At the r2SCAN level, the (010) surface of SrMg4Ga2 [Cmmm] (ending in half a plane of Sr over Ga) shows a tensile surface stress averaged over directions of -0.8 N/m.
According to r2SCAN, a (10-14)-oriented surface of B2 O6 Sr1 Ti1 [R-3, no. 148] (O termination above O and B, from the bulk band edges) has an electron affinity of 3.6 eV.